Simulation summary

The reaction [C4H12NSi]* + Ru(cymene)(chd) → [C4H12NSi]Ru(cymene)* + chd (Ru(cymene)(chd) = (1,3-cyclohexadiene)(p-cymene)ruthenium) at a full inhibitor layer of bis(dimethylamino)dimethylsilane (bound by SiMe2(NMe2)2 + H* → SiC4H12N* + C2H7N; 2.1 per nm²) on amorphous SiO2 with 4.1 OH/nm² (1.45 nm² cell, gas at 10 Pa) was studied in transition-state theory on rev-vdW-DF2//r2SCAN+rVV10 (remark: not checked against measurements; a spectator ligand has slipped on or left its metal; no saddle was found; one patch of a glass that a learned potential made; the products lie above the transition state; the slab has a lower form; with estimated vibrations), where its log10 of the site-normalised net rate (s⁻¹) at 150 °C, parallel reactions not considered equals -28.4, its log10 of the site-normalised net rate (s⁻¹) at 250 °C, parallel reactions not considered equals -22.7 and its log10 of the site-normalised net rate (s⁻¹) at 350 °C, parallel reactions not considered equals -18.8.
Within transition-state theory on optB88-vdW//r2SCAN+rVV10, the reaction F* + Hf(MeCp)2Me(OMe) → OMe* + Hf(MeCp)2MeF (Hf(MeCp)2Me(OMe) = methoxo(methyl)bis(methylcyclopentadienyl)hafnium) on amorphous HfO2 with 6.7 F per nm² (1.19 nm² cell, gas at 10 Pa) (remark: r2SCAN+rVV10 missed its lab check on sticking probabilities; one patch of a glass that a learned potential made; the saddle may be that of another motion; the slab has a lower form) is found to have a log10 of the site-normalised net rate (s⁻¹) at 150 °C, parallel reactions not considered of 0.3, a log10 of the site-normalised net rate (s⁻¹) at 250 °C, parallel reactions not considered of 3.6, a log10 of the site-normalised net rate (s⁻¹) at 350 °C, parallel reactions not considered of 3.8 and a log10 of the site-normalised net rate (s⁻¹) at 450 °C, parallel reactions not considered of 3.0.